Compound & Space group & Theory & Formation energy [eV/atom] \\
\hline
rhombohedral ordered Sn$_{0.25}$Si$_{0.75}$C & R3m, #160 & SevenNet-0 (machine-learned potential) & 0.9 \\
monoclinic TiTa$_{2}$Nb$_{3}$N$_{6}$ & Cm, #8 & DFT-PBEsol & -1.3 \\